Simulation summary

DFT-r2SCAN predicts that MoTi4N2 (I4/mmm) (spin-orbit: if heavy) has an Allen-Dynes logarithmic average frequency ωln (r2SCAN, any SOC correction included) of 20.5 meV, a clean-limit London penetration depth (r2SCAN, with any spin-orbit correction) of 55 nm, a coherence length ξ of the defect-free superconductor from r2SCAN, with any correction for spin-orbit interaction of 47 nm, a relative width of the superconducting gap distribution on the Fermi surface in r2SCAN, with any spin-orbit coupling correction of 99 % and a λep⟨(ħω)²⟩ in r²SCAN, including any correction for spin–orbit coupling of 632 meV².
DFT-r2SCAN predicts that Sr3W2O9 (C2/c) has a magnetization M of 0.00 Bohr magnetons per atom.
r2SCAN+rVV10 gives Rh4TiSc3AsTe3 (I222) an average volume per atom of 19.5 Å^3/atom.
DFT-r2SCAN gives IrOsRe6 (P-6m2) a bulk elastic modulus of 397 GPa.
r2SCAN, harmonic gives Co2P (Fm-3m) a r2SCAN frequency of the lowest optical mode at Γ (negative values denote imaginary frequencies) of 315 cm^-1, an ω_max(Γ) (r2SCAN, no LO-TO splitting) of 415 cm^-1, a softest cell-doubling zone-boundary phonon in r2SCAN (imaginary frequencies given as negative) of 182 cm^-1, a largest imaginary phonon frequency (r2SCAN, given as negative, 0 if none) of 0 cm^-1, a max. phonon freq. (r2SCAN) of 446 cm^-1 and a phonon DOS centroid (r2SCAN) of 291 cm^-1.
Boltzmann equation in r2SCAN gives Be2Ge3O8 (Pmn2_1) (temperature: 300) a r2SCAN BTE lattice thermal conductivity at 300 K, averaged over x, y and z of 17.73 W m-1 K-1, a smallest principal value of the lattice thermal conductivity tensor at 300 K calculated with the r²SCAN functional of 9.61 W m-1 K-1, a r2SCAN anisotropy ratio (max/min) of the lattice thermal conductivity κL at 300 K of 2.9, a mean relative phonon linewidth at 300 K (r2SCAN) of 1.2 % and a fraction of the phonon thermal conductivity carried by interband tunneling at 300 K (r2SCAN BTE) of 4.00 %.
DFT-HSE06 predicts that β-MnS has a calculated E_gap of 3.36 eV.
r2SCAN+U with independent particles and r2SCAN+U's gap, where absorption reaches 1 per μm predicts that V2TiO6 (Cm) (remark: by direct transitions alone, 0.10 eV above the indirect gap) has a photon energy at α = 1 × 10⁴ cm⁻¹ of 1.21 eV.
DFT-HSE06 predicts that KGa2(N3)N2 (Cmc21) has a calculated E_gap of 3.20 eV.
DFT-r2SCAN predicts that Al2Ti2SnSi2O13 (P312) (remark: without LO-TO splitting) has a highest optical phonon frequency at Γ of 1225 cm^-1.
r2SCANh predicts that TaBeNF4 (P4/nmm) has a magnetization M of 0.00 Bohr magnetons per atom.
DFT-PBEsol gives Cu3Nb4ZrSc (P4/nmm) a logarithmic average phonon frequency ω_log of 14.0 meV, a London penetration depth λL in the clean limit of 61 nm, an intrinsic coherence length ξ0 of 24 nm, a relative spread of the superconducting gap Δk across the Fermi surface of 76 % and a λep⟨(ħω)²⟩ of 295 meV².